Compound	Space group	Functional	Result
HfMnRuZr	P4mm, No. 99	DFT-r2SCAN	electric field gradient Vzz at Hf -0.32 ×10²¹ V/m²; asymmetry parameter of the electric field gradient at Hf 0.00; unsigned quadrupole coupling constant (QCC) of Hf 26.0 MHz; maximum hafnium nuclear quadrupole resonance (NQR) frequency 5.58 MHz; electric field gradient Vzz at Zr -1.10 ×10²¹ V/m²; asymmetry parameter of the electric field gradient at Zr 0.00
Al2CrPd	P4/mmm, No. 123	DFT-r2SCAN	electric field gradient Vzz at Cr 1.28 ×10²¹ V/m²; asymmetry parameter of the electric field gradient at Cr 0.00; unsigned quadrupole coupling constant (QCC) of Cr 4.66 MHz; maximum chromium nuclear quadrupole resonance (NQR) frequency 2.33 MHz; electric field gradient Vzz at Pd -0.83 ×10²¹ V/m²; asymmetry parameter of the electric field gradient at Pd 0.00
Ag9La11Rh4	Cmmm, No. 65	DFT-r2SCAN	electric field gradient Vzz at Rh 7.55 ×10²¹ V/m²; asymmetry parameter of the electric field gradient at Rh 0.33
Mn4MoV5	P4/mmm, No. 123	DFT-r2SCAN	electric field gradient Vzz at Mo 6.27 ×10²¹ V/m²; asymmetry parameter of the electric field gradient at Mo 0.00; unsigned quadrupole coupling constant (QCC) of Mo 3.33 MHz; maximum molybdenum nuclear quadrupole resonance (NQR) frequency 1.00 MHz
stannite-type Cu2HgSnTe4	-	r²SCAN+rVV10	electric field gradient Vzz at Te 35.7 ×10²¹ V/m²; asymmetry parameter of the electric field gradient at Te 0.66
BiCu4FePbS6	Pmc21, No. 26	DFT-r2SCAN	electric field gradient Vzz at Fe -2.80 ×10²¹ V/m²; asymmetry parameter of the electric field gradient at Fe 0.05
ScPd5Zn2	I4/mmm	DFT-r2SCAN	electric field gradient Vzz at Sc -0.68 ×10²¹ V/m²; asymmetry parameter of the electric field gradient at Sc 0.00; unsigned quadrupole coupling constant (QCC) of Sc 3.60 MHz; maximum scandium nuclear quadrupole resonance (NQR) frequency 0.772 MHz; electric field gradient Vzz at Zn -2.05 ×10²¹ V/m²; asymmetry parameter of the electric field gradient at Zn 0.00
NTiZr3	C2/m, No. 12	DFT-r2SCAN	electric field gradient Vzz at Ti 3.61 ×10²¹ V/m²; asymmetry parameter of the electric field gradient at Ti 0.67; unsigned quadrupole coupling constant (QCC) of Ti 21.6 MHz; maximum titanium nuclear quadrupole resonance (NQR) frequency 4.40 MHz; electric field gradient Vzz at N -0.50 ×10²¹ V/m²; asymmetry parameter of the electric field gradient at N 0.87
Fe2La2O7	Fd-3m, No. 227	r²SCAN+U	electric field gradient Vzz at La -19.7 ×10²¹ V/m²; asymmetry parameter of the electric field gradient at La 0.00; unsigned quadrupole coupling constant (QCC) of La 98.2 MHz; maximum lanthanum nuclear quadrupole resonance (NQR) frequency 21.0 MHz; electric field gradient Vzz at Fe 0.76 ×10²¹ V/m²; asymmetry parameter of the electric field gradient at Fe 0.00
Ce2Li3Se6Zr	C2/m, No. 12	DFT-r2SCAN	electric field gradient Vzz at Zr 5.03 ×10²¹ V/m²; asymmetry parameter of the electric field gradient at Zr 0.53; unsigned quadrupole coupling constant (QCC) of Zr 21.4 MHz; maximum zirconium nuclear quadrupole resonance (NQR) frequency 6.12 MHz
CuP2Sm	I4/mmm, No. 139	DFT-r2SCAN	electric field gradient Vzz at Cu 0.85 ×10²¹ V/m²; asymmetry parameter of the electric field gradient at Cu 0.00; unsigned quadrupole coupling constant (QCC) of Cu 4.52 MHz; maximum copper nuclear quadrupole resonance (NQR) frequency 2.26 MHz
YMg6Ti	P4/mmm	DFT-r2SCAN	electric field gradient Vzz at Y -2.63 ×10²¹ V/m²; asymmetry parameter of the electric field gradient at Y 0.00; electric field gradient Vzz at Ti -0.69 ×10²¹ V/m²; asymmetry parameter of the electric field gradient at Ti 0.00; unsigned quadrupole coupling constant (QCC) of Ti 4.15 MHz; maximum titanium nuclear quadrupole resonance (NQR) frequency 0.889 MHz